- monoclinic Au5Ta in C2/m, pressurized to 9 GPa: HSE06 hybrid DFT cell volume per atom 16.7 Å³ per atom
- tetragonal As2CuIn3Se2 in P-4m2: r2SCAN meta-GGA crystal density 5.592 g/cm³, ⟨dNN⟩ 2.559 Å, a 4.247 Å, c 11.78 Å, mean In-site bond distance (CN = 4) 2.634 Å
- monoclinic MgSSe5Zn5 in Cm: N12 (remark: doubtful) mh* (harmonic average over directions) 0.463 m_e
- Sc2MnAgC in P4/mmm, +1% uniaxial strain along [001]: r2SCAN meta-GGA cell volume per atom 16.4 Å³ per atom
- monoclinic H4S2Sc4SeTe in C2/m: PET-OMAD-S (machine-learned potential) cell volume per atom 13.5 Å³ per atom
- monoclinic Ba2Cd2Cu2S5 in C2/m, [001] axis strained by +2%, remaining dimensions unchanged: r²SCAN+rVV10 strain-induced change in total energy 2.157 meV per atom, σ_uniaxial (tensile > 0) 1.456 GPa
- monoclinic AsBK3P in Cc: r2SCAN meta-GGA cell volume per atom 30.0 Å³ per atom
- RhAgCu4 in P4/mmm: HISS cell volume per atom 13.2 Å³ per atom
- cubic As4NiPd3Zn4 in P-43m: HSEsol theoretical Eg 0.00 eV
- monoclinic Al3As3GaSb in Cm, biaxially strained by -0.5% in the (100) plane: GFN1-xTB (tight binding) strain-induced change in total energy 0.426 meV per atom, mean in-plane normal stress in the tension-positive convention -0.615 GPa
- Cu2AlBSe4 in I-4: r2SCAN meta-GGA cell volume per atom 19.2 Å³ per atom
- monoclinic Al2As2GaSb in Cm: DFT (PBEsol) cell volume per atom 24.7 Å³ per atom
- hexagonal HfNiP in P-6m2: DFT (PBEsol) phonon resistivity ρph perpendicular to c at T = 300 K 41.26 μΩ cm, e-ph resistivity at 300 K (I ∥ c) 42.25 μΩ cm, EPC constant λ 0.779, electronic MFP λe (T = 300 K) 3.416 nm
- B3NP2 in Imm2: PBEsol on HSE06 bands + spin-orbit coupling μn (directional avg., T = 300 K) 583.1 cm²/Vs, μp at 300 K (isotropic average) 921.5 cm²/Vs
- Cd3Zn2Te5 in I-4m2: PET-OMat-S (machine-learned potential) lowest ω_opt(Γ) (< 0 if imaginary) 31.52 1/cm
- tetragonal Al2In3P5 in I-4m2, biaxially strained by +1% in the (001) plane: r2SCAN meta-GGA static relative permittivity 11.4
- orthorhombic AlC4HfTa2 in Pmmm: PET-OMAD-S (machine-learned potential) Voigt–Reuss–Hill shear modulus 182.7 GPa, VRH-averaged elastic modulus E 448.6 GPa, ν_VRH 0.228, polycrystalline longitudinal elastic wave velocity vl 6.659 km s⁻¹, shear sound speed (polycrystalline) 3.955 km s⁻¹, Debye temperature derived from elastic moduli 587.4 K
- tetragonal AgAsBa2O6 in I4/m: DFT (PBEsol) (remark: without LO-TO splitting) ω_max(Γ) 640 1/cm
- tetragonal Ba2F2Se in I4/mmm: DFT-LDA (remark: without LO-TO splitting) ω_max(Γ) 286 1/cm
- tetragonal Nb3Si2 in P4/mbm: PBEsol+DMFT theoretical Eg 0.00 eV
- Ca2AgInTe4 in I-42m: DFT-LDA formation energy per atom -0.73 eV atom⁻¹
- tetragonal AgAuCuIn in I-4m2: HISS (remark: without LO-TO splitting) ω_max(Γ) 157 1/cm
- trigonal MgScTi in P3m1, at the lattice parameters of MgScZr: PBEsol+DMFT largest long-lived d-shell local moment in the paramagnetic state 0.370 Bohr magnetons, largest instantaneous d-shell moment m_inst 1.771 Bohr magnetons, ratio of the quasiparticle effective mass to the band mass 1.191
- rhombohedral Pb3S4SeSn2 in R3m, under biaxial strain of +1.6% in the (0001) plane, other dimensions fixed: HISS theoretical Eg (direct) 0.681 eV
- cubic CaGaH5 in F-43m: HSE06 hybrid DFT crystal density 2.778 g/cm³, ⟨dNN⟩ 1.902 Å, a 6.500 Å, mean Ca-site bond distance (CN = 16) 2.706 Å
- tetragonal GaNScY2 in P4/mmm: OFR2 N(E) within ~0.2 eV of EF 0.434 states/eV per atom
- SrNiRuSiGe in C2221: rSCAN (remark: doubtful: it includes the strain energy of another functional's geometry) formation energy per atom -0.59 eV atom⁻¹
- Ta3Nb4 in I4/mmm: MS-B86bl cell volume per atom 17.8 Å³ per atom
- In4BAs2PSb2 in Cm, -2.4% biaxial strain in the (001) plane: r2SCAN meta-GGA strain-induced change in total energy 10.84 meV per atom, mean in-plane normal stress in the tension-positive convention -2.762 GPa
- Zr3PbO8 in P-43m: r2SCAN meta-GGA formation energy per atom -3.00 eV atom⁻¹
- trigonal IMgO6Tl in P312, pressurized to 12 GPa: DFT-LDA cell volume per atom 10.9 Å³ per atom
- trigonal Hf2PtS6 in P-3m1, uniaxially strained by +1% along [11-20]: rVV10 cell volume per atom 21.7 Å³ per atom